First-principles data

r²SCAN+DMFT at 600 K with a fixed double counting gives MnCoB3 (Cmcm) a relative DMFT spectral weight of the magnetic ions at the poorer gap edge (taken as 0 for no gap or a gap set by a wide band) of 0.00 %.
r²SCAN+U gives PbCu2O4 (#88) a ΔE_f of -0.91 eV atom⁻¹.
r²SCAN+U+rVV10 gives CuCrF8 (Cmcm) a theoretical density of 3.20 g cm⁻³ and an energy relative to competing phases of 27 meV atom⁻¹.
Measurements on SbSI (phase not stated) find a band gap of 1.84 eV (indirect, microrods). HSE06 hybrid DFT gives antimony sulfoiodide (#156) a calculated energy band gap of 2.00 eV.
diffusion Monte Carlo on cohesion (with LDA's fixed nodes) gives YAlCO (#186) a cohesive energy E_coh from diffusion quantum Monte Carlo of 6.44 eV atom⁻¹.
r²SCAN+rVV10 predicts that Pd3InAs3 (Cmc21) has a ΔE_f of -0.37 eV atom⁻¹.
r²SCAN+rVV10 gives Mn2Te2Se (#2) a ΔE_f of -0.57 eV atom⁻¹.
HSE06+D3 predicts that Cu3PdSbSe5 (#11) has a calculated smallest valence-to-conduction band separation at the same k-point of 1.16 eV and a theoretical density of 6.57 g cm⁻³.